Calculated properties

## hydroxylated α-cristobalite SiO2(101) (single silanols, 4.9 OH/nm²), band of the Si-O stretch of OH bonded to Hf and Si (mixed with the bend of OH bonded to Si; motion of the slab's own bonds; 2 modes per cell) at the reacting site after the step O-HfCl3* + H2 → O-HfHCl2* + HCl (earlier: HfCl4 binds at O-H and loses Cl as HCl), simulation cell of 1.6 nm²
r2SCAN+rVV10 results
remark: the product may have lower forms; less sure, as it couples to atoms that were held
relative contribution of the named vibration to the band: 34 %